{"formula": "bare Mo(110)", "case": "surface Mo atom (bonded to 10 Mo, and to Cl of the adsorbate; level with the adsorbate-free surface's top heavy atom; one of 8 alike) beside reacted MoOCl4 (split into ClMoO (on Mo) and 3 × Cl (on Mo)), coverage 0.89 per nm²", "xc": "RPBE ΔSCF on r2SCAN+rVV10 geometries", "remark": "its lab check passed, but had no case like this; other products may be lower", "Mo 3d5/2 core-level binding energy relative to EF (calibrated against one experimental peak) [eV]": 227.71, "Mo 3d5/2 binding energy shift relative to the substrate peak [eV]": -0.18}